Simulation summary

HSE03 predicts that an isolated sheet of ordered SnS₁.₅Se₀.₅ (Pmc2₁) (2 layers) has a computed smallest direct gap of 1.497 eV.
PW91 predicts that the (10-10) surface of wurtzite BeO (P63mc) (18.7 Å film) has a computed smallest direct gap of 5.820 eV. Experiment gives bulk BeO (wurtzite, P63mc) a band gap of 10.63 eV (77 K, direct).